{"compound": "amorphous SrTiO3", "system": "reaction Ti-O + NH3 → Ti-NH2 + H-O of one molecule with one Ti-O bond, at one 1.77 Å bond picked for a low transition state, with the attacked Ti bonded to 5 O, and the leaving O to 1 Ti and 3 Sr at angles of 91°, 100° and 147° to the bond, with the molecule beside it, before it reacts", "method": "r2SCAN+rVV10", "remark": "a learned potential made the glass; other bonds change too", "Ti(attacked)–O(leaving) distance [Å]": 1.85, "distance of the molecule's nitrogen atom from the attacked titanium atom [Å]": 2.82, "distance between the N of the molecule and the transferred H [Å]": 1.02, "distance d(O–H) between the leaving and transferred atoms [Å]": 2.25}